Calculated properties

According to ωB97M-V//ωB97X-D3(BJ), the gas-phase dissociative electron attachment e⁻ + PtHMe(cod) → PtH(cod)⁻ (rearranged) + CH3 (cod: 1,5-cyclooctadiene) (remark: not checked against measurements) has a 0 K thermochemical limit for the reaction of 1.99 eV.

At the LAK on r2SCAN geometries level, an O atom (bonded to 2 In and 2 Zn; 3.82 Å from the defect) at an O vacancy with one H 4.0 Å away (charge -1; as H on metal; the missing O was bonded to 4 Zn; the metals nearest to the vacant site are In at 1.9 Å, Zn at 2.0 Å, Zn at 2.0 Å, Zn at 2.0 Å and In at 3.2 Å) in a-InZnO (In:Zn = 1:5) (remark: such values missed their lab check; a learned potential made the glass; it may ionize in a larger cell; metals trap two of the electrons, and in HSE06 such forms are almost never as stable as charge +1; the sign means little, as η is near 1) shows a ¹⁷O NMR quadrupolar coupling parameter C_Q of -2.68 MHz.

According to GGA-PBEsol, H transport along the coincidence interface of Rh(111) with TaN(0001) of WC type, N-terminated (16:13 coincidence cell, rotation angle 13.9°, TaN strained by 1.5% and 1.5%) (remark: the same calculation in r2SCAN missed its lab check; an idealized interface) has a segregation energy relative to the most stable site in bulk Rh (negative = favourable) of -0.04 eV.

At the HISS level, an O dangling bond (backed by two Al) with added H near the interface of amorphous Al2O3 on monolayer WSe2 (1.5 Å into the amorphous Al2O3 from interface 1) (remark: one site in one model; a lower structure may be missing; not checked against measurements) shows a passivation energy relative to molecular H2, EF at mid-gap of single-layer WSe2, negative when exothermic of -1.93 eV.

According to DD-PBE0 on HSE06 geometries, a pair made of Hf-site Zr and a vacancy on the O sublattice (Zr_Hf–V_O) in ferroelectric orthorhombic HfO2 (charge -1, spin 1/2, on the O site with 4 Hf at a mean 2.18 Å, about C1 symmetry, nucleus: Hf with 7 O at 2.04 to 2.22 Å, 3.93 Å from the atom with the most spin) (remark: hardly checked against measurements for such a metal; the electron may be partly the host's own; the orbital term is left out, and may be large; the isotropic part lacks core polarization) has an isotropic hyperfine coupling constant of ¹⁷⁷Hf of 8.70 MHz and a dipolar ¹⁷⁷Hf hyperfine coupling constant T (A∥ = a_iso + 2T) of 0.41 MHz.

At the rev-vdW-DF2 level, an ordered monolayer of the phosphonic acid C12H27O3P (R-PO(OH)2 → RPO3H* + ½ H2, R = dodecyl) on adsorbate-free RuAl(110) (surface density 3.99 molecules per nm², 1 in each cell) (remark: r2SCAN+rVV10's magnetism here may be an artefact) shows a number of gauche defects in the tails of 0 per cell, an average number of bonds to the surface of 2 per molecule and a mean molecule–substrate oxygen–aluminum bond distance of 1.90 Å.

At the rev-vdW-DF2 level, a bilayer of H-WSTe (S-W-Te from the bottom) on H-WSTe (Te-W-S from the bottom) in AbA BaB stacking (anion positions in capital letters, lowest atomic plane first) (remark: not checked against measurements) shows a calculated bandgap of 0.5 eV.

According to r2SCAN+rVV10, a surface Co atom (bonded to 9 Co, and to Cl of the adsorbate; 0.1 Å above the adsorbate-free surface's top heavy atom; one of 4 alike) beside intact adsorbed MoOCl4 on bare Co(0001) surface (areal coverage of 1.19 per square nanometer) (remark: at best metastable, as a reacted form is lower) has a min. Co-Co bond distance of 2.42 Å, a longest Co-Co bond distance of 2.52 Å and a Co(surface)-Cl(adsorbate) bond distance of 2.51 Å.

At the harmonic transition-state theory on RPBE//rev-vdW-DF2 level, the CCHCHCC* fragmentation step giving CHCHC* + C2* on a Ti5Si3(0001) slab with an Si/Ti mixed termination (remark: the program warned about an electronic state; an adsorbed atom has sunk below the surface) shows a log10 of the reverse rate constant in s⁻¹ at 300 °C, per site at unit coverages of -12.8.

According to PBEsol on rescaled r2SCAN geometries, a substrate-free layer, 0.74 nm thick, parallel to the (111) plane of Mo3Si (Pm-3n) (11 atomic planes, top and bottom surfaces terminated by silicon) (remark: not checked against measurements) has an energy per atom relative to the bulk crystal at 0 K (excess atoms referenced to diamond-structure Si) of 0.690 eV atom⁻¹ and an excess energy normalized by nominal surface area (T = 0 K, extra atoms referred to diamond-phase Si) of 2.84 J/m^2.

At the r2SCAN+rVV10 level, a surface O atom (bonded to H, and to Al of the adsorbate; accepting an H bond from O; 1.0 Å above the adsorbate-free surface's top heavy atom) beside reacted AlMe2(OiPr) (turned into C5H14AlO2 (with OH from the slab, on Si)) on Si0.5Ge0.5(100) with every Si–Ge dimer saturated by OH (on Si) and H (on Ge), adjacent dimers in a row oppositely oriented (areal coverage of 0.82 per square nanometer) (remark: one random arrangement of the alloy; other products may be lower) shows an O-H bond distance of 0.96 Å, an O(surface)-Al(adsorbate) bond distance of 1.77 Å and an accepted H-bond length (H···acceptor, O donor) of 1.75 Å.

At the r²SCAN level, a Zn atom (bonded to 4 O; to 5 O without the defect; 1.94 Å from the defect) at an O vacancy (charge 0; the missing O was bonded to 3 In and 1 Zn; nearest metals In at 1.9 Å, Zn at 1.9 Å, In at 2.1 Å, In at 3.2 Å and Zn at 3.5 Å) in amorphous In-Ga-Zn-O (In:Ga:Zn = 3:2:1) (remark: not checked against measurements; a learned potential made the glass; it may ionize in a larger cell; with the core hole its sign may differ) shows an initial-state zinc 1s core-electron binding energy minus its mean value in the film without defects of 0.66 eV and an initial-state contribution to the Zn 1s binding energy shift, referenced to the same atom with no defect present of 0.50 eV.

According to PBE0-D3(BJ)//ωB97X-D3(BJ), the gas-phase reaction Hf(CH3)2Cp2 + SiCl(OSiH3)3 → Hf(CH3)2CpCl + Si(OSiH3)3(cyclo[CHCHCHCHCH]) (second reactant: a molecular model of a chloride; surface modeled: silica) (remark: not checked against measurements) has an enthalpy of the singlet transition state for step 1 of 2 relative to the separated reactants at 298 K of 141.3 kJ/mol.

At the PBEsol on rescaled r2SCAN geometries (VASP) level, Cl solute atom at an Se lattice site near the I2 SF on (0001) of CdSe (P6_3mc) (q = +1) (remark: not checked against measurements; uncertain by about 0.01 eV from the potential step across the fault) shows a dopant segregation energy at the site closest to the fault plane, taken from the side of the polar fault with the lower dopant energy, negative values meaning segregation is favored of 0.032 eV and a dopant segregation energy at the most favorable site near the fault, taken from the side of the polar fault with the lower dopant energy, negative values meaning segregation is favored of 0.003 eV.

At the optB88-vdW//rev-vdW-DF2 level, MoOI3 adsorbed on tetragonal MoSi2(110) with mixed Mo/Si termination (remark: the same calculation in rev-vdW-DF2 missed its lab check on binding energies) shows a harmonic-oscillator adsorption free energy at 10 Pa, 200 °C of -3.80 eV, a harmonic-oscillator adsorption free energy at 10 Pa, 300 °C of -3.48 eV and a harmonic-oscillator adsorption free energy at 10 Pa, 400 °C of -3.16 eV.

At the rev-vdW-DF2 level, the surface reaction IrF6* → IrF5* + F* over IrSi(011), Si-terminated, axes b < a < c, with a preadsorbed Ir density of 19.1 per nm² (1.57 nm² surface supercell) (remark: the surface itself rearranges) shows a breaking Ir-F bond distance at the TS of 2.60 Å, a ν_imag of the transition state (magnitude, slab frozen) of 44 cm^-1, a total net Bader charge of the adsorbed species in the TS geometry of -1.35 e and a ΔE_ZPE‡ for the forward reaction of -0.01 eV.

At the r2SCAN on HSE06 geometries level, Ca on Ga's site next to Fe on Ga's site in wurtzite GaN (P63mc) (charge +1, spin 5/2, about Cs symmetry, nucleus: Ga with 4 N at 1.92 to 1.97 Å, 5.29 Å from the atom with the most spin) (remark: the ground state is unsure) shows a CQ(⁶⁹Ga) of 18.1 MHz and an integrated spin magnetization in the atom's Voronoi volume of -0.006 electrons.

At the GGA-PBEsol level, BaO3Ti (P4mm) (tetragonal perovskite structure, shear on the (011) plane in the [100] direction, all other stress components relaxed) (remark: in r2SCAN the structure is unstable, or nearly so, even before it's strained; the structure may change to another form before the highest stress) shows a shear force per unit deformed area at 15.8% shear strain of 13.0 GPa, a shear force per unit deformed area at 17.5% shear strain of 13.2 GPa, a shear force per unit deformed area at 19.2% shear strain of 12.8 GPa and a shear force per unit deformed area at 21% shear strain of 12.2 GPa.

At the r²SCAN level, an added Ir atom in a-Y2Si2O7 (in the +2 charge state, mean over the most stable site of each cell) (remark: this method missed its lab check; a learned potential made the glass) shows a nearest-neighbour distance from Ir of 1.94 Å.

At the r²SCAN level, a Si dangling bond (backed by three Si) with added O near the interface of Si2N2O on Si(001) (1.0 Å into the Si from interface 2) (remark: one site in one model; the site was built around H, so may be tight; a lower structure may be missing; the passivant also bonds to other atoms; not checked against measurements) shows an oxygen binding energy (positive when bound, relative to the free atom) for a charge-conserving reaction at q = -1 of 7.02 eV, a binding energy Eb with respect to a free O atom (EF at the Si VBM, Eb > 0 if bound) of 6.35 eV, a binding energy referenced to a single O atom in vacuum (Fermi level midway between the Si VBM and CBM, positive for exothermic binding) of 6.73 eV and a binding energy relative to an isolated O atom with the Fermi level at the Si conduction band minimum (positive = bound) of 7.02 eV.

According to r2SCAN + T-matrix and Boltzmann transport, Ag on Si's site in 4H-SiC (P63mc) (4H polytype, hexagonal (h) Si site, charge -1, 2 unpaired electrons, no free-carrier scattering, 1e20 defects/cm³, averaged over directions) (remark: this method missed its lab check on dopants that give free carriers; the defect's scattering is probably a little low; leaves out scattering by the defect's spin or reorientation; may not be converged in the phonon mesh; rough, as its electronic state depends on the k-points; the force constants are rough; sensitive to a small gap between the defect's levels) has a κL (300 K, defect IFC perturbation only) of 132 W/mK.

According to PBE0-D3(BJ) on r2SCAN+rVV10 geometries, the reaction Si-O + H2S → Si-SH + H-O of one molecule with one Si-O bond in amorphous-phase La2Si2O7 (lowest located in a site search for this bond type) (remark: the same calculation in r2SCAN+rVV10 missed its lab check on reaction energies; a learned potential made the glass; the search is unsure in glasses with a metal; the attacked bond doesn't fully break) has an energy of reaction from the separated gas molecule and glass, negative when energetically favored of 0.41 eV.

At the HSE level, a near-interface N vacancy complexed with 2 H atoms at Al2O3/GaN(0001) (0.9 Å deep in GaN, interface 2, N-face (000-1) GaN/Al2O3) (remark: one site in one model) shows a net spin magnetic moment in charge state +2 of 1 μB and a Hirshfeld spin population of the most spin-polarized atom, Ga, charge state +2 of 0.25 μB.

According to r²SCAN, an extra V atom in amorphous Ir45Ta55 (relaxed from the largest voids, mean over sites) (remark: a learned potential made the glass) has a Bader charge of V at the transition state of the easiest hop of 0.64 e, a V_Bader(V) at the lowest-barrier saddle point of 11.0 Å^3, a local moment on the V atom at the top of the lowest migration barrier of 0.2 μB and a dNN(V) at the saddle point of the lowest-barrier hop of 2.37 Å.